DFT results

According to r2SCAN+U, Ni3(AsO4)2 (Cmce) has a u_rms(O) along a at 298 K of 0.074 Å, an rms displacement of O along the b axis at 298 K of 0.076 Å and an O c-axis RMS displacement at 298 K of 0.075 Å.
According to HSE06 + spin-orbit coupling, CB electrons in C₁₄H₂₈N₂O₁₂Zn (P1̄) (remark: The electrons are so heavy that they may hop rather than move in bands, which the calculation assumes) has a S (300 K, doping 1e+18 cm⁻³) of -688 μV K⁻¹, a S (300 K, doping 1e+19 cm⁻³) of -490 μV K⁻¹, a S (300 K, doping 1e+20 cm⁻³) of -290 μV K⁻¹ and a S (300 K, doping 1e+21 cm⁻³) of -77 μV K⁻¹.
At the r²SCAN level, CuWO₃F₂ (P2₁/m) (T/K = 600) shows a 100 × F_cubic/F_harmonic at classical thermal displacements of 21, a percentage of the inverse lifetime of heat-carrying phonons due to four-phonon collisions of 25 and a coherence contribution to lattice thermal conductivity in percent of 30.
At the HSE06 + spin-orbit coupling level, valence-band holes in ZnGa₂Te₃Se (P1) shows a S (900 K, doping 1e+18 cm⁻³) of 618 μV K⁻¹, a S (900 K, doping 1e+19 cm⁻³) of 422 μV K⁻¹, a S (900 K, doping 1e+20 cm⁻³) of 242 μV K⁻¹ and a S (900 K, doping 1e+21 cm⁻³) of 107 μV K⁻¹.
According to HSE06, Li2BeCl4 (Pnma) has a high-frequency relative permittivity of 2.72, an optical index n of 1.65, a birefringence δ of 0.022, a sub-bandgap reflectance of 0.060 and an electronic polarizability of 11.5 Å³ per formula unit.
At the r2SCAN+U level, Ca2MnZrO6 (P21/c) (at 600 K) shows a lattice thermal conductivity along the a axis of 3.3 W m-1 K-1, a κ_L along b of 3.1 W m-1 K-1 and a lattice thermal conductivity along the c axis of 3.2 W m-1 K-1.
According to r2SCAN+rVV10, Cr2S2IBr (Pmm2) (at 600 K) has a median v_g of heat-carrying phonons along the direction of lowest κ of 0.87 km s⁻¹ and a κ-weighted median phonon lifetime for transport along the least conductive direction of 12 ps.
At the r2SCAN+rVV10 level, MgHg₂CdS₄ (I4̄2m) (T/K = 300) shows a 100 × F_cubic/F_harmonic at classical thermal displacements of 26, a percentage of the inverse lifetime of heat-carrying phonons due to four-phonon collisions of 39 and a coherence contribution to lattice thermal conductivity in percent of 14.